DFT (r2SCAN) run on titanium gallium germanide (TiGa2Ge) in #139 finished: formation energy = -0.3 eV per atom
DFT-PBEsol run on KGeTe in #63 finished: formation energy = -0.4 eV per atom
a calculation of masses (PBEsol's bands fitted to HSE06's, with spin-orbit coupling) run on strontium lead sulfide (Sr3PbS4) in #139, carriers: both finished: valence-band N_v*K* at the HSE06 level = 5.6, assured hole Fermi surface complexity factor (HSE06) = 5.6, smallest HSE06 direct gap between the top two valence bands near the band edge = 1.27 eV
DFT (r2SCAN) run on RbH3ClF3 in R3 finished: magnetic moment = 0.0 Bohr magnetons per atom
DFT-PBEsol run on erbium scandium oxide (Er5Sc11O24) in #2 (remark: 4f moments left out) finished: magnetic moment = 0.0 Bohr magnetons per atom
Boltzmann equation in PET-MAD, on a structure that the potential relaxed and DFT didn't run on Mg3ZrN3F in #47, temperature: 300 finished: mean lattice thermal conductivity κ_L at 300 K (BTE, machine learning potential) = 7.48 W/(m·K), MLIP-BTE lattice thermal conductivity κ_L in the best-conducting direction at 300 K = 9.14 W/(m·K), κ_L along the lowest-κ direction at 300 K (MLIP, BTE) = 6.18 W/(m·K), κ_L,max/κ_L,min at 300 K (MLIP, BTE) = 1.48, Tr(κ_L)/3 of the isotope-pure crystal at 300 K from the phonon Boltzmann equation with an ML interatomic potential = 7.67 W/(m·K), avg. phonon linewidth/frequency (300 K, BTE, ML potential) = 4.7 %
DFT (r2SCAN) run on BaCu2Sn2 intermetallic in #12 finished: solar absorptance of a flat surface = 50 %, −ε′/ε″ (555 nm) = 0.00, reflectivity R(λ = 555 nm) = 46 %, visible light transmittance of a film 10 nm thick = 26 %, polarization-dependent reflectance difference (555 nm) = 10 points
hybrid DFT (HSE06) run on Be2B2O3 in #141 finished: calculated bandgap = 0.6 eV
DFT (r2SCAN) run on Rb3AuHfF6 in P4/mbm finished: mass density = 5.08 g/cm^3, energy relative to competing phases = 85 meV per atom, energy of cohesion = 4.59 eV per atom
DFT (r2SCAN) run on fluorite-type gadolinium dihydride finished: formation energy = -0.7 eV per atom; vs experiment: formation enthalpy = -46.9 kcal/mol (dissociation pressure)
DFT (r2SCAN) run on SrIrN in P42/mmc finished: r2SCAN electron-phonon resistivity at 300 K in the lowest-resistivity direction = 2.99 μΩ·cm, maximum-to-minimum directional resistivity ratio from the r²SCAN functional = 19.78, phonon-limited resistivity at 77 K from the Ziman formula (r2SCAN) = 0.51 μΩ·cm, r2SCAN phonon-limited TCR at 300 K = 0.50 % per K, Drude relaxation time at 300 K = 36.5 fs, unscreened plasma frequency ω_p from the r²SCAN functional = 5.53 eV
r2SCAN+rVV10 run on Hf4C3F2 in #164 finished: magnetic moment = 0.0 Bohr magnetons per atom